DFT results

Q: What does r2SCAN+rVV10 give for a neutral vacant tellurium site (VTe) in Cd<sub>3</sub>In<sub>2</sub>Te<sub>6</sub> (space group C2, monoclinic)?
A: The change of the net moment by a vacancy is 0.00 μB.

Task: estimate the r2SCAN+U result for a neutral Ti vacancy in TiV2O4 (space group Fd-3m).
Answer: change of the net moment by a vacancy 2 μB

Q: What does r2SCAN+rVV10 give for a neutral vacant antimony site (VSb) in antimonselite (Sb<sub>2</sub>Se<sub>3</sub>)?
A: The change of the net moment by a vacancy is 1 μB.

Task: estimate the DFT-r2SCAN result for a neutral Ca vacancy in Ca9Sn3O2 (space group P-3m1).
Answer: change of the net moment by a vacancy 0.05 μB

Task: estimate the r2SCAN+rVV10 result for a neutral vacant tellurium site (VTe) in BaCuSiTe<sub>3</sub> (space group Pc, monoclinic).
Answer: change of the net moment by a vacancy 0.00 μB

Task: estimate the DFT-r2SCAN result for a neutral vacant titanium site (VTi) in Ca<sub>2</sub>La<sub>2</sub>MgTi<sub>3</sub>O<sub>12</sub> (space group P1, triclinic).
Answer: change of the net moment by a vacancy 0.00 μB

Q: What does r2SCAN+rVV10 give for a neutral vacant boron site (VB) in CsBF<sub>4</sub> (space group Pnma, orthorhombic)?
A: The change of the net moment by a vacancy is 1 μB.

Q: What does DFT-r2SCAN give for a neutral vacant oxygen site (VO) in InGaO<sub>2</sub> (space group R-3m, rhombohedral)?
A: The change of the net moment by a vacancy is 0.00 μB.

Q: What does r2SCAN+U give for a neutral Ni vacancy in CaNiSi2O6 (space group C2/c)?
A: The change of the net moment by a vacancy is 4 μB.

Q: What does r2SCAN+rVV10 give for a neutral vacant magnesium site (VMg) in α-MgAgSb?
A: The change of the net moment by a vacancy is 0.00 μB.

Q: What does DFT-r2SCAN give for a neutral vacant zinc site (VZn) in Mg<sub>3</sub>ZnTe<sub>4</sub> (space group P-43m, cubic)?
A: The change of the net moment by a vacancy is 2 μB.

Task: estimate the DFT-r2SCAN result for a neutral vacant copper site (VCu) in AgCuHgSiS<sub>4</sub> (space group I-4, tetragonal).
Answer: change of the net moment by a vacancy 0.00 μB